We ran r2SCAN on AlGeSc (Cmcm) and found that its shortest Al–Ge distance is 2.66 angstrom and its shortest Sc–Ge distance is 2.77 angstrom.

When La3AgGeTe7 (P63) is calculated with r2SCAN+rVV10, the shear modulus G is 24.0 GPa, the Young's modulus is 61.3 GPa, the negative ratio of transverse to axial strain is 0.28, the crystal density is 6.50 g/cm3, the inverse volume compressibility is 46.1 GPa and the universal anisotropy factor AU is 0.02.